thermal ALD of Rh on Rh(100) from Rh(acac)(CO)2, then O3, then H2 (doses: 10 Pa for 2 s then 100 Pa for 10 s then 100 Pa for 10 s, with 5 s purges, acac: acetylacetonate) was studied in a mean-field microkinetic model on RPBE//rev-vdW-DF2 (worse than guessing on published processes) (remark: this model missed its lab check; the model has no sink for the precursor's carbon, so any that stays limits growth; saturation is unsure, as dense layers rebuild the surface; self-limited growth), where its net Rh growth per cycle at 100 °C equals 0.94 atoms/nm², its net Rh growth per cycle at 200 °C equals 1.8 atoms/nm² and its net Rh growth per cycle at 300 °C equals 1.8 atoms/nm².